Calculated properties

Within DFT (r2SCAN), ScNi4Ir (F-43m) is found to have a μ0M of 0.37 T and a spin polarization at the Fermi level of -71 %.
C14H12B2O4 (P21/c) was studied in r2SCAN+rVV10 shifted to the HSE06 gap, where its refractive index at 589 nm for light polarized at 4° to a equals 1.63, its refractive index for 589 nm light polarised parallel to the b-axis equals 1.81 and its principal refractive index at 589 nm (axis nearly normal to the ab plane) equals 2.57.